Simulation summary

At the r²SCAN level, ReRh2Pt2 (#139) shows an interband ε2 (3 eV) of 18 and an interband ε2 (5 eV) of 6.6. At the r²SCAN level, BiPtInO6 (#102) shows an interband ε2 (0.5 eV) of 0.33, an interband ε2 (0.75 eV) of 0.49, an interband ε2 (1 eV) of 0.68, an interband ε2 (1.25 eV) of 1.2, an interband ε2 (1.5 eV) of 1.8 and an interband ε2 (2 eV) of 3.7. At the r²SCAN level, MoRhPt4 (C2/m) shows an interband ε2 (0.5 eV) of 160, an interband ε2 (0.75 eV) of 87, an interband ε2 (1 eV) of 68, an interband ε2 (1.25 eV) of 63, an interband ε2 (1.5 eV) of 59 and an interband ε2 (2 eV) of 40. At the r²SCAN level, Hf4In5Al2 (#10) shows an interband ε2 (3 eV) of 19 and an interband ε2 (5 eV) of 11. According to r²SCAN, VCrB2 (Amm2) has an interband ε2 (3 eV) of 16 and an interband ε2 (5 eV) of 11. At the r²SCAN level, BaZn2Al2 (#139) shows an interband ε2 (0.5 eV) of 45, an interband ε2 (0.75 eV) of 24, an interband ε2 (1 eV) of 18, an interband ε2 (1.25 eV) of 18, an interband ε2 (1.5 eV) of 16 and an interband ε2 (2 eV) of 18. According to r²SCAN, LaIr2Al9 (#141) has an interband ε2 (0.5 eV) of 85, an interband ε2 (0.75 eV) of 51, an interband ε2 (1 eV) of 39, an interband ε2 (1.25 eV) of 33, an interband ε2 (1.5 eV) of 27 and an interband ε2 (2 eV) of 26. According to r²SCAN, Mg14SiBi (#187) has an interband ε2 (3 eV) of 6.1 and an interband ε2 (5 eV) of 1.2.